a hexagonal C2 Rh1 Ti3(10-11) slab (P6_3/mmc) was studied in DFT-LDA, where its E_surf equals 2.61 J/m^2.

a tetragonal Mo1 N2 Zr1(100) slab (P4/mmm) was studied in r²SCAN (remark: perhaps lowered by a distortion), where its E_surf equals 1.96 J/m^2.

Within r²SCAN, a triclinic Ca4 N4 Zr1(111) slab (P-1) is found to have an E_surf of 1.23 J/m^2.

Within r²SCAN, a tetragonal Ca1 Li2 S4 Si1(101) slab (I-42m) is found to have an E_surf of 0.52 J/m^2.

a tetragonal Ge2 Li2 Ni1(101) slab (P4/mbm) (no spin) was studied in r²SCAN, where its E_surf equals 0.71 J/m^2.

a monoclinic Ba1 Bi1 Ca1 F7(011) slab (P2_1/c) was studied in r²SCAN+rVV10, where its E_surf equals 0.59 J/m^2.

Within r²SCAN, an orthorhombic Pd2 Pr1 Si1(211) slab (Pnma) is found to have an E_surf of 1.20 J/m^2.

The (11-20) surface of HfZr5N6 (P63/mcm) was studied in GGA-PBEsol, where its E_surf equals 2.21 J/m^2.

Within r²SCAN, a hexagonal Ge1 N1 V2(10-11) slab (P6_3/mmc) is found to have an E_surf of 1.64 J/m^2.

Within r²SCAN+rVV10, the (11-1) surface of realgar (As4S4) (P21/c) is found to have an E_surf of 0.16 J/m^2.

a cubic Ge2 In2 O7(211) slab (Fd-3m) was studied in r²SCAN, where its E_surf equals 1.71 J/m^2.

a monoclinic Hf4 Nb1 Sc1 Si4(20-1) slab (Pm) was studied in r²SCAN, where its E_surf equals 2.39 J/m^2.

Within r²SCAN+rVV10, a defect chalcopyrite CdIn2Te4(101) slab is found to have an E_surf of 0.46 J/m^2.

Within r²SCAN, a rhombohedral Li1 O3 U1(11-26) slab (R3c) (remark: may be polar) is found to have an E_surf of 1.16 J/m^2.

an orthorhombic Ru1 Y2(102) slab (Pnma) was studied in r²SCAN, where its E_surf equals 1.05 J/m^2.

Within r²SCAN, a perovskite NaUO3(001) slab is found to have an E_surf of 1.09 J/m^2.

Within r²SCAN, a cubic Ca1 Cu3 O12 Pt4(301) slab (Im-3) (remark: may be polar) is found to have an E_surf of 1.48 J/m^2.

a rhombohedral Co1 Ni2 Sc4(0001) slab (R-3m) was studied in r²SCAN, where its E_surf equals 0.96 J/m^2.

a hexagonal Si3 Ti2 Zr3(11-20) slab (P6_3/mcm) was studied in r²SCAN, where its E_surf equals 2.36 J/m^2.

a monoclinic S3 Zr2(131) slab (C2/m) was studied in r²SCAN, where its E_surf equals 0.61 J/m^2.

a trigonal Ge1 Te2(02-21) slab (P-3m1) was studied in r²SCAN+rVV10, where its E_surf equals 0.29 J/m^2.

Within r²SCAN+rVV10, the (310) surface of LiAu4F5 (I4) (remark: perhaps lowered by a distortion) is found to have an E_surf of 0.45 J/m^2.

Within r²SCAN, an orthorhombic Ca1 Mg1 Pd1(101) slab (Pnma) is found to have an E_surf of 0.81 J/m^2.

an orthorhombic SiS2(100) slab (Ibam) was studied in r²SCAN+rVV10, where its E_surf equals 0.13 J/m^2.